DFT results

crystal  symmetry  system  theory  remark  result
a-InZnO (In:Zn = 5:1)  -  O atom (bonded to 1 In and 2 Zn at 1.93 to 2.07 Å), undefected host, quenched structure no. 2  HSE06 on r²SCAN geometries  such values missed their lab check; a learned potential made the glass  ¹⁷O quadrupole coupling constant (C_Q) 3.58 MHz
F-terminated α-cristobalite SiO₂(101) (4.9 F nm⁻²)  -  etch step (*O)SiF3 + H2O(g) → *OH + SiF3(OH)(g) (H2O breaking the last Si-O back bond; once the site has reacted with 2 HF), 1.63 nm² slab model  HSE06-D3(BJ)//r²SCAN+rVV10  not checked against measurements  E_ads = E(surface + reactant) − E(surface) − E(reactant) -0.50 eV; energy of reaction for infinitely separated reactants and products 0.24 eV; reaction energy from separated reactants to separated products at the most favorable site found 0.17 eV; energy change on forming the adsorbed products from the separated reactants -0.36 eV; energy required to desorb the volatile reaction product 0.61 eV
bare GaAs(111)B-(2×2)  -  reaction Ga(CH3)3(g) → Ga(CH3)2* + CH3* (dissociative adsorption) at two atoms of one trimer (bare As and bare As), lateral cell area of 1.66 nm²  r²SCAN+rVV10  -  d(Ga–As) at the TS (bond formed) 2.58 Å; d(C–As) at the TS (bond formed) 2.30 Å; R(Ga-C) in the transition-state geometry, bond broken 2.35 Å; lower bound on the imaginary frequency of the transition state 148 cm⁻¹
gaseous Cu(C5Me5)2  -  -  ωB97M-V//PBE0-D3(BJ)  -  ground-state multiplicity 2
diamond cubic Si  Fd3̄m, cubic  complex formed by a Sb substitutional and the C interstitial (Sb_Si–Cᵢ), charge +2, spin 1/2, about Cs symmetry, nucleus: Si with 1 C at 1.77 Å and 2 Si at 2.29 Å, 1.77 Å from the atom with the most spin  hybrid DFT (HSE06)  -  net unpaired spin inside the atomic Voronoi polyhedron 0.009 electrons; Ns↑ − Ns↓ in the atom's PAW sphere -0.004 electrons; integrated p spin density inside the atomic PAW sphere -0.010 electrons; d contribution to the site's PAW-sphere spin magnetisation 0.015 electrons
*MoOCl₄ → *MoCl₄ + *O on Mo(110) predosed with silicon to 10.7 atoms nm⁻²  -  lateral cell area: 1.12 nm²  harmonic transition-state theory on optB88-vdW//rev-vdW-DF2  the same calculation in rev-vdW-DF2 missed its lab check on clean surfaces' barriers; the surface itself rearranges; an adsorbed state may be short-lived; it may split as it lands; a ligand has nearly left the adsorbed molecule; may be too fast, as any rise to the separated fragments isn't counted  lg(k_fwd/s⁻¹) at 200 °C 6.9; lg(k_fwd/s⁻¹) at 300 °C 7.9; lg(k_fwd/s⁻¹) at 400 °C 8.5
gas-phase dissociative electron attachment e⁻ + SiMe2F → SiMeF + CH3⁻  -  -  B2GP-PLYP-D3(BJ)//ωB97X-D3(BJ)  not checked against measurements  thermochemical onset at 0 K 2.40 eV
clean W(110) vs. amorphous SiO₂ with 4.1 OH/nm²  -  initial uptake of (diisopropylamino)silane after the inhibitor aniline (100 Pa; a full layer wherever it stays), precursor pressure of 10 Pa  transition-state theory on rev-vdW-DF2//r²SCAN+rVV10 (no better than guessing on published processes)  this method missed its lab check on sticking probabilities; first steps on ideal surfaces, not a film's selectivity; one patch of a glass that a learned potential made; the reference surface relaxed to a lower form; the slab has a lower form; this approach missed its lab check on selectivity; uptake on W(110) may be too high  log10 uptake rate on W(110) minus log10 uptake rate on SiO₂ at 150 °C 0.1; log10 uptake rate on W(110) minus log10 uptake rate on SiO₂ at 250 °C 1.0; log10 uptake rate on W(110) minus log10 uptake rate on SiO₂ at 350 °C 1.9
HN(CH₃)₂ adsorbed on the Al/Rh-terminated RhAl(110) surface  -  -  optB88-vdW//rev-vdW-DF2  the same calculation in rev-vdW-DF2 missed its lab check on binding energies  ΔG of adsorption at 200 °C and a pressure of 10 Pa, harmonic adsorbate model 0.11 eV; ΔG of adsorption at 300 °C and a pressure of 10 Pa, harmonic adsorbate model 0.36 eV; ΔG of adsorption at 400 °C and a pressure of 10 Pa, harmonic adsorbate model 0.61 eV
hexagonal La2O3  P-3m1  Al on La's site next to a vacancy of La, in its lowest form at each charge  DD-r²SCAN  not checked against measurements  relaxation volume ΔV_rel of the -3 charge state, Fermi energy at the valence band edge -2.5 Å³; ΔV_rel (q = -3, EF = EC) -4.0 Å³; change in formation energy per unit tensile biaxial strain in the (001) plane for charge state -3 with the Fermi level at the valence band maximum 139 meV/%; minimum ∂E_form/∂ε over orientations, uniaxial tension along [100] with lateral relaxation, charge state -3, Fermi level at Ev 7 meV/%; max. dE_f/dε over orientations (uniaxial stress ∥ [100], tensile ε > 0, q = -3, EF = E_VBM) 37 meV/%
a free-standing (101) film of 8 cation layers cut from non-polar orthorhombic (Pbcn) HfO2  -  indexed on a 4.9 × 5.7 × 5.2 Å cell, with 3 H2O taken up on each face per 41 Å² cell  r²SCAN+rVV10  not checked against measurements; sensitive to the arrangement of H  magnitude of the vacuum-level step across the film 0.00 eV; shift in bulk-based ionization potential from the bare-slab value (averaged over both surfaces) -0.32 eV
amorphous InGaZnO4  -  In atom (neighbours O at 2.06, 2.10, 2.18, 2.21 and 2.24 Å; nearest metal Ga at 3.13 Å; 5.1 Å from the defect) at an O vacancy holding two H (charge +1; as one H on metal and a hydroxyl; the missing O was bonded to 1 In and 2 Ga; nearest metals Ga at 2.0 Å, Ga at 2.2 Å, In at 2.3 Å, Zn at 2.9 Å and Zn at 3.0 Å)  LAK on r²SCAN geometries  a learned potential made the glass; it may ionize in a larger cell; this form is never the stable one in HSE06  Ns↑ − Ns↓ in the atom's PAW sphere 0.009 electrons; p component of the local spin magnetization in the PAW sphere 0.003 electrons; l = 2 spin population in the atom's PAW augmentation sphere 0.000 electrons
clean MgO(100) surface  -  surface Mg atom (bonded to 5 O, and to N of the adsorbate; 0.2 Å above the adsorbate-free surface's top heavy atom; one of 3 alike) beside intact adsorbed Hf(NMe2)4, adsorption density 0.71 nm⁻²  PBEsol ΔSCF on r²SCAN+rVV10 geometries  its lab check passed, but had no case like this; its calibration, in a metal, may not carry over  EB(Mg 2p3/2) (adsorbate-free surface E_vac = 0, calibrated to one experimental line) 53.35 eV
B:HfO₂ in the non-polar Pbcn phase, with B on 12.5% of cation sites and compensating V_O on 3.12% of O sites  -  fully relaxed, single Hf₂₈B₄O₆₂ SQS  r²SCAN+rVV10  -  mean Bader charge on B atoms 2.43 e; mean Bader charge on Hf atoms 2.72 e; mean Bader charge on O atoms -1.39 e
the reaction N2H4* + F* → NH2NH* + HF* on Ru(0001)  -  -  optB88-vdW//rev-vdW-DF2  the same calculation in rev-vdW-DF2 missed its lab check; a lower minimum lies just before the saddle  activation energy Ea (reference: reactants adsorbed separately) 0.41 eV
Cu(111) with a single adatom  -  reaction Cu* + HI(g) + PMe3(g) → CuI(PMe3)(g) + 0.5 H2(g) at the added Cu atom (originally bonded to 3 Cu), A = 1.37 nm² per surface cell  rev-vdW-DF2//r²SCAN+rVV10  not checked against measurements  overall ΔE per removed atom -1.37 eV
a-InGaZnO (In:Ga:Zn = 1:1:2)  -  O atom (bonded to 1 In, 1 Ga and 1 Zn at 1.78 to 2.13 Å), undefected host, quenched structure no. 1  HSE06 on r²SCAN geometries  such values missed their lab check; a learned potential made the glass; the sign means little, as η is near 1  ¹⁷O quadrupole coupling constant (C_Q) -3.98 MHz
gas-phase dissociative ionization e⁻ + GeMeF3 → GeMeF2⁺ + F + 2 e⁻  -  -  r²SCAN-D4//ωB97X-D3(BJ)  not checked against measurements  thermochemical onset at 0 K 13.78 eV
H₃PO₄-mediated Si–N bond cleavage in the Si(NH₂)F₂-N(SiH₃)₂ cluster model of SiN_x in water  -  with 3 extra explicit water molecules and 1 M etchant, via an associative route  ωB97M-V/SMD//B3LYP-D4  this method missed its lab check  complexation free energy at 25 °C (reactant complex minus separated reactants) 32.5 kJ/mol; ΔG_TS1 referenced to the separate reactants (Si–O bond making and H transfer, T = 25 °C) 37.8 kJ/mol; ΔG for forming the first intermediate, an adduct, from the separate reactants at 25 °C 28.1 kJ/mol; free energy of intermediate 2 (an adduct) with respect to the isolated reactants at 25 °C -18.4 kJ/mol; ΔG‡ for Si-O bond formation via TS3 measured from the separated reactants at 25 °C -14.2 kJ/mol; Gibbs energy ΔG at 25 °C of the third intermediate (an adduct) referenced to infinitely separated reactants -25.3 kJ/mol
clean RuAl(110) surface  -  surface Ru atom (bonded to 6 Al and 4 Ru, and to F of the adsorbate; level with the adsorbate-free surface's top heavy atom; one of 3 alike) beside reacted SF4 (split into FS (on Ru), F (on Al) and 2 × F (on Al and Ru)), adsorption density 1.00 nm⁻²  r²SCAN ΔSCF on r²SCAN+rVV10 geometries  its lab check passed, but had no case like this; other products may be lower  Ru 3d5/2 core-level shift with respect to the substrate line -0.19 eV; Ru 3d5/2 XPS shift due to initial-state effects, measured from the substrate's own peak -0.06 eV; final-state term of ΔEB(Ru 3d5/2) relative to the substrate peak -0.13 eV
wurtzite AlN  P6₃mc, hexagonal  substitutional Zn impurity at the Al site (Zn_Al), defects of charge -1 at 1×10²⁰ cm⁻³, no scattering by free electrons or holes, mean over crystal directions  PBEsol (partly with r²SCAN force constants) + T-matrix and Boltzmann transport  the same calculation in r2SCAN missed its lab check on dopants that give free carriers  LTC at 300 K with the defect modelled solely by its mass difference ΔM 185 W m-1 K-1
clean monoclinic ZrO₂(1̄11) slab  -  Si atom (in C3H9Si; bonded to 3 C, and to O of the surface) of reacted SiHMe3 (split into C3H9Si (on O) and H (on Zr)), adsorption density 0.75 nm⁻²  HSE06 ΔSCF on r²SCAN+rVV10 geometries  its lab check passed, but had no case like this; other products may be lower  EB(Si 2p3/2) (adsorbate-free surface E_vac = 0, calibrated to one experimental line) 106.05 eV
W(110): cyclo[CCHCH(O)CH₂CH₂CH]* → cyclo[CCCH₂CH₂CH(O)CH]* + H*  -  -  rev-vdW-DF2  not checked against measurements  surface reaction energy ΔE, each adsorbate in its own cell -0.91 eV
OH-terminated amorphous Al₂O₃ (7.2 OH nm⁻²)  -  reaction SiMe3(NEt2) → SiMe3* + NEt2* (SiMe3(NEt2) = (diethylamino)trimethylsilane), cell footprint 1.11 nm², gas pressure set to 10 Pa  transition-state theory on ωB97M-V//r²SCAN+rVV10  r2SCAN+rVV10 missed its lab check on sticking probabilities; one patch of a glass that a learned potential made; the product can fall back, so it assumes a further step that takes 1 s; the slab has a lower form; with estimated vibrations  log10(r_net / s⁻¹) per site at 150 °C, competing reactions neglected -9.6; log10(r_net / s⁻¹) per site at 250 °C, competing reactions neglected -8.7; log10(r_net / s⁻¹) per site at 350 °C, competing reactions neglected -9.6; log10(r_net / s⁻¹) per site at 450 °C, competing reactions neglected -10.6